scalar-relativistic r2SCAN gives an isolated neutral Ni–Zr atom pair (lowest electronic state found, spin-unrestricted) (remark: spin-contaminated, so the true ground state's may differ) a 2M_S at R = 1.1 Å of 2 and a 2M_S at R = 1.2 Å of 2.

r2SCAN+rVV10 gives the reaction OH(surface) + HF(g) → F(surface) + H2O(g) on F-substituted, OH-terminated amorphous Al2O3 (rearranged, 1.8 OH nm⁻² replaced) (1.11 nm² cell) (remark: not checked against measurements; one patch of a glass that a learned potential made) a mean energy of reaction for building up this coverage from zero of -0.52 eV and a mean differential reaction energy over the coverage step from 0.9 per nm² to this coverage of -0.45 eV.

PBEsol on r2SCAN geometries gives substitutional Pt on the W site in amorphous WN (mean over sites) (remark: not checked against measurements; a learned potential made the glass) a site-substitution energy against elemental bulk Pt and W of 1.60 eV.

PBEsol on r2SCAN geometries gives an extra Sb atom in porous organosilicate glass (SiCOH) with two methyl groups to three Si (charge 0, mean over cells' lowest sites) (remark: not checked against measurements; the glass is a bond-switching model) an insertion energy relative to bulk Sb of 2.30 eV and a solution energy relative to a free Sb atom of -0.80 eV.

r2SCAN+rVV10//rev-vdW-DF2 gives the fragmentation of adsorbed Ti(CH3)Cl3 into TiCl3 and CH3 adspecies on Si-terminated TiSi2(111), Strukturbericht C54 (remark: the same calculation in rev-vdW-DF2 missed its lab check; the surface itself rearranges) a transition-state energy relative to the adsorbed reactant of 0.15 eV and a transition-state energy referenced to the vapour-phase reactant of -0.93 eV.

CCSD(T)//ωB97X-D3(BJ) predicts that gaseous RuI4 (name: ruthenium tetraiodide) (remark: not checked against measurements) has a vertical ionization energy of 8.14 eV and an IP_ad of 8.25 eV.

hybrid DFT (HSE06) predicts that interstitial Ta in zinc-blende InP in F-43m (remark: a lower state may be missing; spin-orbit coupling matters here, and is left out; less sure for a partly filled d or f shell; this method missed its lab check) has a (2+/+) level relative to the valence band maximum of 1.31 eV and a (2+/+) level's depth below the conduction band minimum of 0.11 eV.

DFT-PBEsol predicts that the hop of a single Zr impurity into an adjacent Au vacancy in Au in Fm-3m (2.92 Å jump with fractional vector 0, 0.5, 0.5) (remark: not checked against measurements; may depend on the cell's size) has a migration barrier of 1.10 eV.

r2SCAN on r2SCAN+rVV10 geometries predicts that 2H-WS2 (P63/mmc) with a substitutional Br_S density of 7.7×10²⁰ cm⁻³ (2.08% of the S sublattice) (bulk layered crystal, periodic array of neutral dopants, at the undoped r2SCAN+rVV10 lattice, no spin-orbit coupling) (remark: not checked against measurements; its carriers are neither clearly free nor bound) has an energy of the conduction valley at 0.25 of the way from K to H relative to the band edge (undoped host) of 0.168 eV and a change on doping in the energy of the conduction valley at 0.25 of the way from K to H relative to the band edge of 0.108 eV.

DFT (r2SCAN) predicts that Cl on O's site in amorphous In-Ga-Zn oxide (In:Ga:Zn = 2:2:1) (charge -1, as a chloride ion, with two electrons trapped near it, with Cl bonded to Ga at 2.51 Å, In at 2.51 Å, In at 2.88 Å) (remark: a learned potential made the glass; in a larger cell the conduction band may take its electrons) has a largest harmonic vibrational wavenumber with only the defect atoms free to move of 262 cm-1 and a q_Bader of that Cl of -0.68 e.

RPBE//r2SCAN+rVV10 predicts that the reaction Ga* + 3 HCl(g) + 2 NH3(g) → Ga vacancy holding 3 H + GaCl3(NH3)2(g) at a top Ga atom (originally bonded to 3 O) on clean β-Ga2O3(010) (1.37 nm² cell) (remark: not checked against measurements; the surface is metastable, as it has a lower form) has a net reaction energy per atom removed of -5.34 eV.

PBE0-D3(BJ) gives gaseous WF6(NH3) a dipole moment of 5.44 D, an ε_HOMO of -10.84 eV, a calculated frontier orbital energy gap of 7.40 eV, a zero-point correction of 144.8 kJ/mol, an entropy at 298 K and standard pressure of 411 J/(mol K) and a harmonic wavenumber of the strongest infrared band of 670 cm-1.